DFT results

We ran rev-vdW-DF2 on the elementary step Ir(MeNC(Me)NMe)(CO)₂* → Ir(CH₃NC(CH₃)NCH₂)(CO)₂* + H* on an B-precovered (23.6 nm⁻²) Ir(111) slab (1.61 nm² cell, Me-amd: N,N'-dimethylacetamidinate) (remark: this method missed its lab check on clean surfaces' barriers; the surface itself rearranges; the layer rearranges into a higher form than its reference, and a lower one may exist; the search may have missed a lower arrangement of the layer; the barrier may be too low, as DFT didn't follow the whole path; the clean surface's cell may differ in width) and found that its ΔEa,app (covered − clean), with gas-phase reference states is 0.57 eV.
When an extra Pt atom in amorphous Ni50Ta50 (relaxed from the largest voids, mean over sites) is calculated with RPBE on r2SCAN geometries (remark: the same calculation in r2SCAN missed its lab check; a learned potential made the glass; single hops understate the barrier to diffusion), the lowest single-hop migration barrier is 1.55 eV.
When the aqueous conversion of [Mn(C2H4NO2)(OH)(H2O)3] (distorted octahedral, sextet, ligand bound by 1 amine N and 1 carboxyl O) to [Mn(C2H4NO2)(OH)(H2O)] (tetrahedral, sextet, ligand bound by 1 amine N and 1 carboxyl O) (balanced by liquid water; ligand, in any protonation state: glycinate) is calculated with PBE0-D3(BJ)/SMD//B3LYP-D4 with no outer waters (remark: not checked against measurements), the standard-state Gibbs free energy change (25 °C) is -3.7 kJ/mol.
We ran HSE06 ΔSCF on r2SCAN geometries on an In atom (with a share of the trapped electrons; neighbours O at 2.19, 2.20, 2.21 and 2.21 Å; nearest metal Zn at 2.62 Å; 3.95 Å from the defect) at interstitial H (charge -1; as a hydroxyl; nearest metals Zn at 2.5 Å, In at 2.6 Å, In at 2.6 Å, Zn at 2.7 Å and In at 2.9 Å) in amorphous indium-zinc oxide (2:1 In:Zn) (remark: not checked against measurements; a learned potential made the glass; it may ionize in a larger cell; metals trap two of the electrons, and in HSE06 such forms are almost never as stable as charge +1; includes a lasting rearrangement of the glass; without the cell's charged background, about 0.2 eV higher per unit of positive charge) and found that its In 3d chemical shift in binding energy, referenced to the average of all In sites in the defect-free film is -0.57 eV.
When those unreacted O-H bonds that were held in place (14 per cell) around the step Ru(dmbd)(CO)3 → Ru(dmbd)(CO)2* + CO (dmbd = 2,3-dimethylbutadiene) on α-Al₂O₃(0001) (hydroxylated, bridging OH: 15.3 nm⁻²) (lateral cell size 1.4 nm²) is calculated with finite-field PBEsol (remark: not checked against measurements; the product may have lower forms; each bond is taken as a local mode), the total IR int. of their str. modes (after step, out-of-plane E-field) is 57 km/mol.
When the Mn(Hf) defect in hafnon (HfSiO₄) (total magnetic moment 5 μB for q = +2 and 4 μB for q = +1) is calculated with DFT-HSE06 (remark: the spin is unsure; one vibration describes it poorly; such values missed their lab check), the effective phonon energy ħΩ in charge state +2, along the +2/+1 configuration coordinate is 25 meV, the Huang–Rhys factor for lattice relaxation after the charge-state change +2 → +1, evaluated in charge state +1 is 45, the effective phonon energy ħΩ in charge state +1, along the +2/+1 configuration coordinate is 33 meV and the FWHM at 0 K of the luminescence from electron capture by a centre of charge +2 is 0.52 eV.
We ran r2SCAN+rVV10 on a Ta atom (bonded to 5 Cl, and to F of the surface) of intact adsorbed TaCl5 on β-Si₃N₄ (0001) covered by 6.0 F and 6.0 NH per square nanometre (surface concentration Γ = 0.67 nm⁻²) and found that its d_min(Ta–Cl) is 2.24 Å, its max. Ta-Cl bond distance is 2.34 Å, its bond length between adsorbate Ta and surface F is 2.39 Å and its z − z(top heavy atom of the adsorbate-free surface) is 2.4 Å.
When the Fe(Ti) defect in rutile TiO₂ (total magnetic moment 3 μB for q = +1 and 4 μB for q = 0) is calculated with DD-r2SCAN (remark: one charge is never the lowest (negative U); the spin is unsure; depends on the cell's size; such values missed their lab check), the vertical optical emission energy, conduction band to defect, charge +1 before capture is 1.77 eV.